Computed values

ThCl4 (space group I41/amd), (110) surface, 17.9 Å film
functional: DFT (PBEsol)
ionization potential: 8.16 eV

2H-molybdenum(IV) selenide (space group P6_3/mmc, #194)
functional: GFN1-xTB (tight binding)
remark: doubtful: it relaxed to a cell whose proportions differ from the given one's by over 8%
calculated width of the largest electronic gap close to EF: 1.033 eV
calculated gap between the highest occupied and lowest unoccupied levels: 1.033 eV
experiment: band gap 1.1 eV (2H, bulk, indirect)

Hf3 O8 Zr1 (space group I-42m, #121)
functional: HSE06@PBE
calculated width of the largest electronic gap close to EF: 6.381 eV
calculated gap between the highest occupied and lowest unoccupied levels: 6.381 eV

elemental tantalum, (110)-oriented film, approx. thickness 14 Å, Au instead of the outermost Ta
functional: DFT (PBEsol)
density of states within about 0.2 eV of the Fermi energy: 1.025 states/eV per atom

aluminium arsenide(110) surface, 18.1 Å slab
functional: DFT (PBE)
EA: 4.20 eV
experiment: AlAs (zincblende, F-43m): electron affinity 3.5 eV (298 K)

Pt1 Se1 Te1(010) surface (space group Cm, #8), 3.9 Å slab
functional: DFT (r2SCAN)
remark: doubtful: it includes the strain energy of another functional's geometry
E_surf: 0.50 J/m^2

C1 N1 Ti1 Zr1 (space group P4mm, #99)
functional: DFT-LDA
density of states within about 0.4 eV of the Fermi energy: 0.267 states/eV per atom

Li2HfF6 (space group P-31m), neutral Hf interstitial, 27-atom cell, from the pure elements
functional: DFT-LDA
remark: doubtful: it includes the strain energy of another functional's geometry
formation energy E_f: 4.01 eV

Pt3 S2 Se4 (space group C2/m, #12), free-standing 2D crystal, thickness 1 layer
functional: PBE+D3(BJ)
EA: 4.36 eV

Al3 Cu2(101) surface (space group I4/mmm, #139), 10.9 Å slab
functional: DFT-LDA
density of states within about 0.2 eV of the Fermi energy: 0.403 states/eV per atom

Ge1 Pt4 Si3 (space group Pm, #6)
functional: MACE-MPA-0 (machine-learned potential)
bulk modulus: 182 GPa

Br1 Cl3 Li4(11-20) surface (space group R-3m, #166), 5.6 Å slab
functional: PET-OMat-S (machine-learned potential)
E_surf: 0.33 J/m^2